Simulation summary

Within DFT (PBEsol), a nanosheet of TiZr2S6 (-2.4% uniaxial strain in its plane, at right angles to a shortest lattice vector) is found to have a lattice constant a of 3.573 Å, a lattice constant b of 17.99 Å, a mean distance to the nearest neighbour of 2.461 Å, a height between the outermost atoms of 3.001 Å, a shortest distance from S to its first shell of neighbours of 2.398 Å and a longest distance from S to its first shell of neighbours of 2.551 Å.